Computed values

a-Ta₂₈.₅₇O₇₁.₄₃ (at.%), Al on the Ta site, average over sites by HSE (remark: this method failed its lab check; a learned potential made the glass) → transition level above valence band (0/-1) 2.16 eV, transition level below conduction band (0/-1) 2.72 eV, transition level above valence band (-1/-2) 1.24 eV, transition level below conduction band (-1/-2) 3.64 eV, transition level above valence band (0/-2) 1.70 eV, transition level below conduction band (0/-2) 3.18 eV
amorphous ZrO2, Li on Zr's site, mean over sites by HSE (remark: this method failed its lab check; a learned potential made the glass) → transition level above valence band (-1/-2) 2.19 eV, transition level below conduction band (-1/-2) 3.02 eV, transition level above valence band (-2/-3) 1.20 eV, transition level below conduction band (-2/-3) 4.01 eV, transition level above valence band (-1/-3) 1.69 eV, transition level below conduction band (-1/-3) 3.52 eV
a-Al₄₀O₆₀ (at.%), Ag interstitial, average over sites by HSE (remark: this method failed its lab check; a learned potential made the glass) → transition level above valence band (+2/+1) 0.43 eV, transition level below conduction band (+2/+1) 5.03 eV, transition level above valence band (+1/0) 4.42 eV, transition level below conduction band (+1/0) 1.05 eV, transition level above valence band (0/-1) 4.14 eV, transition level below conduction band (0/-1) 1.33 eV
glassy O0.5714In0.1429Ga0.1429Zn0.1429, carbon on the oxygen site (C_O), avg. over sites by HSE (remark: this method failed its lab check; a learned potential made the glass; often metastable) → transition level above valence band (+2/+1) 2.73 eV, transition level below conduction band (+2/+1) -0.04 eV, transition level above valence band (+1/0) 2.64 eV, transition level below conduction band (+1/0) 0.05 eV, transition level above valence band (0/-1) 3.21 eV, transition level below conduction band (0/-1) -0.52 eV
a-N₅₇.₁₄Si₄₂.₈₆, Sr on the Si site, average over sites by HSE (remark: this method failed its lab check in oxides; a learned potential made the glass) → transition level above valence band (0/-1) 1.68 eV, transition level below conduction band (0/-1) 2.53 eV, transition level above valence band (-1/-2) 1.56 eV, transition level below conduction band (-1/-2) 2.65 eV, transition level above valence band (0/-2) 1.62 eV, transition level below conduction band (0/-2) 2.59 eV
a-La₂₀Al₂₀O₆₀ (at.%), Ti on the Al site, average over sites by r²SCAN (remark: the same calculation in HSE06 failed its lab check; a learned potential made the glass) → transition level above valence band (+1/0) 2.95 eV, transition level above valence band (0/-1) 3.87 eV
a-Si₃₆.₃₆N₁₈.₁₈O₄₅.₄₅ (at.%), Sn on the Si site, average over sites by HSE (remark: this method failed its lab check in oxides; a learned potential made the glass; HSE06 spreads holes too much in silica; the carrier often lies away from the defect) → transition level above valence band (+1/0) 0.13 eV, transition level below conduction band (+1/0) 5.33 eV
a-Si₃₃.₃₃O₆₆.₆₇ (at.%), Au interstitial, average over sites by r²SCAN (remark: the same calculation in HSE06 failed its lab check; a learned potential made the glass) → transition level above valence band (+2/+1) -0.76 eV, transition level above valence band (+1/0) 2.92 eV, transition level above valence band (0/-1) 3.87 eV, transition level above valence band (+1/-1) 3.40 eV
a-La₄₀O₆₀ (at.%), As on the La site, average over sites by r²SCAN (remark: the same calculation in HSE06 failed its lab check; a learned potential made the glass) → transition level above valence band (+2/+1) 2.46 eV, transition level above valence band (+1/0) 0.46 eV, transition level above valence band (0/-1) 3.02 eV, transition level above valence band (+2/0) 1.46 eV
a-La₁₈.₁₈Si₁₈.₁₈O₆₃.₆₄ (at.%), C on the O site, average over sites by HSE (remark: this method failed its lab check; a learned potential made the glass) → transition level above valence band (-1/-2) 3.75 eV, transition level below conduction band (-1/-2) 2.09 eV, transition level above valence band (+1/-1) 3.24 eV, transition level below conduction band (+1/-1) 2.59 eV, transition level above valence band (0/-2) 3.56 eV, transition level below conduction band (0/-2) 2.27 eV